Calculated properties

Formula & Case & Method & Remark & C_Q(¹¹⁵In) [MHz] \\
\hline
melt-quenched amorphous InGaZnO₄ (quench rate 3 K/ps) & In atom (bonded to 6 O at 1.99 to 2.52 Å), defect-free, melt-quenched sample 8 & r2SCAN with semicore states & such values missed their lab check, which had only other elements; a learned potential made the glass & -375 \\